Computed values

| Formula | Symmetry | Method | Result |
|---|---|---|---|
| ScPtGe (scandium platinum germanide) | Pnma | DFT-r2SCAN | ρλ along the worst axis 29.3 ×10⁻¹⁶ Ω m² |
| MgNi2In | P63/mmc | DFT-r2SCAN | ρλ along the worst axis 10.9 ×10⁻¹⁶ Ω m² |
| Ca-Y-Pt compound CaY2Pt3 | P4/mmm | DFT-r2SCAN | ρλ along the worst axis 11.7 ×10⁻¹⁶ Ω m² |
| ScMnNiP2 (scandium manganese nickel phosphide) | I-4m2 | DFT-r2SCAN | ρλ along the worst axis 74.4 ×10⁻¹⁶ Ω m² |
| Ti-Ni-Cu compound Ti2NiCu | P4/mmm | DFT-r2SCAN | ρλ along the worst axis 17.2 ×10⁻¹⁶ Ω m² |
| Ti4Sb | Imma | DFT-r2SCAN | ρλ along the worst axis 26.5 ×10⁻¹⁶ Ω m²; spin polarization of the current 45 % |
| As3GeLa2Rh4 | P-4m2 | DFT-r2SCAN | ρλ along the worst axis 51.9 ×10⁻¹⁶ Ω m²; spin polarization of the current 5 % |
| Co-Rh-Pd compound CoRhPd4 | C2/m | DFT-r2SCAN | ρλ along the worst axis 15.3 ×10⁻¹⁶ Ω m²; spin polarization of the current 46 % |
| Ca-Sc-Pt compound CaScPt | Pnma | DFT-r2SCAN | ρλ along the worst axis 29.6 ×10⁻¹⁶ Ω m² |
| ordered Ta0.5Nb0.5SiSb | P4mm | DFT-r2SCAN | ρλ along the worst axis 51.8 ×10⁻¹⁶ Ω m² |
| TiPo | P63/mmc | DFT-r2SCAN | ρλ along the worst axis 53.3 ×10⁻¹⁶ Ω m² |
| Mo-Cu-Ga compound Mo2CuGa5 | Cmmm | DFT-r2SCAN | ρλ along the worst axis 69.0 ×10⁻¹⁶ Ω m² |
| La-Zn-Al compound LaZn2Al | Cmcm | DFT-r2SCAN | ρλ along the worst axis 34.9 ×10⁻¹⁶ Ω m² |
| Ni-Au-Zn compound Ni4AuZn3 | Pmma | DFT-r2SCAN | ρλ along the worst axis 14.5 ×10⁻¹⁶ Ω m² |
| Ag-Zn-Ga compound Ag3Zn7Ga2 | P2/m | DFT-r2SCAN | ρλ along the worst axis 14.8 ×10⁻¹⁶ Ω m² |
| MnGe2 (manganese germanide) | C2/m | DFT-r2SCAN | ρλ along the worst axis 21.2 ×10⁻¹⁶ Ω m² |
| SrAgAu | Pnma | DFT-r2SCAN | ρλ along the worst axis 25.6 ×10⁻¹⁶ Ω m² |
| La-Rh-Ga compound La2Rh5Ga4 | Fmmm | DFT-r2SCAN | ρλ along the worst axis 48.5 ×10⁻¹⁶ Ω m² |
| BaPdZnSi2 (barium palladium zinc silicide) | I-4m2 | DFT-r2SCAN | ρλ along the worst axis 15.4 ×10⁻¹⁶ Ω m² |
| K3BiOs2O9 (potassium bismuth osmium oxide) | P-3m1 | DFT-r2SCAN | ρλ along the worst axis 449 ×10⁻¹⁶ Ω m² |
| EuAl3AmO7 | Cmm2 | DFT-r2SCAN | ρλ along the worst axis 825 ×10⁻¹⁶ Ω m²; spin polarization of the current 100 % |
| Sr2Pd4AlSn3 | P-4m2 | DFT-r2SCAN | ρλ along the worst axis 24.2 ×10⁻¹⁶ Ω m² |
| Ba-Mg-Cu compound BaMgCu2 | P6_3/mmc | DFT-r2SCAN | ρλ along the worst axis 22.2 ×10⁻¹⁶ Ω m² |
| SrPdSb | I41md | r2SCAN+rVV10 | ρλ along the worst axis 27.9 ×10⁻¹⁶ Ω m² |